DFT results

TiYGe [I4/mmm] by LDA → net magnetization 0.0 μB/atom
Cr2O3 [Immm], (010) surface, 5.8 Å film by SOGGA (remark: not the ground state) → net magnetization 1.2 μB/atom
Pt2CoZr [I4/mmm] by r2SCAN+rVV10 → net magnetization 0.4 μB/atom
OsO2Cl2 [I4/mmm], 2D sheet, 2 layers by rVV10 (remark: doubtful: the cells may be in different spin or electronic states, so their differences needn't come from the stated change) → net magnetization 0.0 μB/atom
ordered Rb2.5K0.5MoSe4 [P-42m] by PBEsol → net magnetization 0.1 μB/atom
NiCo3(11-20) surface [R-3m], 7.3 Å film by PBEsol → net magnetization 1.5 μB/atom
Ir2CaB2, slab cut parallel to the (010) plane, about 9 Å thick, with Gd for the outermost Ca by PBEsol → net magnetization 0.7 μB/atom
CuCa3N2S [P4/mmm] by PBEsol → net magnetization 0.0 μB/atom
CoFeB2 [Amm2] by LDA → net magnetization 0.1 μB/atom
AgPd6Mn2(100) surface [C2/m], 12.3 Å film by r²SCAN (remark: not the ground state) → net magnetization 1.1 μB/atom
MnPdCaGe2(100) surface [I-4m2], 8.3 Å film by LDA → net magnetization 0.6 μB/atom
ordered Hf0.5Zr0.5VSe4 [C2/m], 2D sheet, 1 layer by rVV10 → net magnetization 0.2 μB/atom
ScVO3 [Pnma] by r2SCAN+rVV10 → net magnetization 0.4 μB/atom
AlCoGe(100) surface [P4/nmm], 9.7 Å film by r²SCAN → net magnetization 0.1 μB/atom
PtCo2Fe, slab cut parallel to the (100) plane, about 7 Å thick, with Ru for the outermost Fe by HISS → net magnetization 1.8 μB/atom
CuPt3Mn [Cmcm] by r²SCAN (remark: not the ground state) → net magnetization 0.9 μB/atom
Mg2NiBr6 [C2/m], sheet, 2 layers by HSE06+D3 → net magnetization 0.2 μB/atom
Fe3Co2Ni [P4mm], (110) surface, 6.9 Å film by PBEsol → net magnetization 2.0 μB/atom
Fe3Ge(111) surface [Pm-3m], 8.3 Å film by r2SCAN+rVV10 → net magnetization 1.9 μB/atom
Co2LaAsN(100) surface [Cmcm], 5.6 Å film by r²SCAN → net magnetization 0.5 μB/atom
hexagonal InNi3 by r²SCAN → net magnetization 0.2 μB/atom
Ga2Ni3Mn(10-10) surface [P-3m1], 10.5 Å film by HSE06 → net magnetization 0.8 μB/atom
BaMn2Ge2 [I4/mmm], (101) surface, 11.5 Å film by HISS → net magnetization 1.6 μB/atom
U2SbN2(101) surface [I4/mmm], 10.9 Å film by PBEsol+SOC → net magnetization 0.5 μB/atom